Calculated properties

According to r²SCAN with hybrid band edges, GaN covered by Nb0.9Ga0.1O2.4 (remark: a learned potential made the glass; this method failed a lab check: barrier for electrons) has a conduction band step from GaN to Nb0.9Ga0.1O2.4 of 0.896 eV.
At the r²SCAN+rVV10 with HSE06 band edges level, a cubic PbSe (100)/cubic HfO2 (111) stack shows a valence band step from HfO2 to PbSe of 2.78 eV.
According to r²SCAN+rVV10, rhombohedral BaTiF6 (01-12)/hexagonal AcBr3 (11-20) has a W_sep of 0.33 J m-2, a minimum interfacial distance of 2.51 Å and an interface dipole Δ of -0.59 eV.
According to r²SCAN+rVV10, hexagonal Nb3Se4 (10-10)/TaN (10-10) (P-6m2) has a W_sep of 1.48 J m-2, a minimum interfacial distance of 2.04 Å and a work function of Nb3Se4 minus that of TaN of -1.85 eV.
According to DFT (r2SCAN), Tl on 6H-SiC (0001) has an interfacial energy per unit area (γ_int) of 2.36 J m-2.
According to r²SCAN+rVV10, the 1L-WSi2N4/Pt (111) interface has a work of adhesion W_adh for rigid separation of 0.554 J m-2, an out-of-plane spacing between the 2D layer and the electrode of 3.112 Å, a contact work function of 5.816 eV and a vacuum level shift on adding the 2D layer of -0.951 eV.
At the hybrid DFT (HSE06) level, a tetragonal CuInS2 (110)/cubic AlAs (110) stack shows a valence band step from AlAs to CuInS2 of -0.13 eV.
At the r²SCAN+rVV10 level, tetragonal Ba2Nb5O9 (001)/cubic Ca (100) shows a W_sep of 1.59 J m-2, a minimum interfacial distance of 2.31 Å and a work function of Ba2Nb5O9 minus that of Ca of 0.26 eV.
According to r²SCAN+rVV10 with HSE06 band edges, an orthorhombic RuAs2 (001)/hexagonal ZnO (10-10) stack has a valence band step from ZnO to RuAs2 of 2.04 eV and a conduction band step from ZnO to RuAs2 of 0.51 eV.
According to r²SCAN+rVV10 with HSE06 band edges, a tetragonal ZnSiAs2 (110)/orthorhombic Sb2S3 (100) stack has a valence band step from Sb2S3 to ZnSiAs2 of 0.84 eV and a conduction band step from Sb2S3 to ZnSiAs2 of 0.75 eV.
At the DFT (r2SCAN) level, Ti3Pt5 on H-terminated diamond (110) shows an interfacial energy per unit area (γ_int) of 1.02 J m-2.
According to DFT (r2SCAN), the crystalline Ti3ScC4/HfO2 interface (remark: a learned potential made the glass) has a work function Φ of the detached electrode of 4.440 eV and a work of adhesion W_ad for rigid separation of 3.862 J m-2.
According to r²SCAN+rVV10, cubic AuZn (110)/skutterudite IrAs3 (110) has a minimum interfacial distance of 2.51 Å and an interface dipole Δ of 0.46 eV.
At the r²SCAN+rVV10 level, orthorhombic YAlO3 (001)/rutile RuO2 (100) (remark: this method missed its lab check) shows an out-of-plane high-frequency dielectric constant of the film of 3.94.
At the DFT (r2SCAN) level, InP covered by Si2Y2O7 (remark: a learned potential made the glass; this method failed its lab check) shows a mass density of the insulator of 3.715 g cm⁻³ and an insulator ε_∞ of 2.924.
At the r²SCAN+rVV10 level, a Na (110) coating on Nb-terminated aluminium diboride-type NbB2 (0001) shows a W_sep of 1.44 J m-2, a work of adhesion W_ad (at most 2γ_metal) of 0.53 J m-2, a contact angle of 0 degrees and a vertical distance across the interface of 2.88 Å.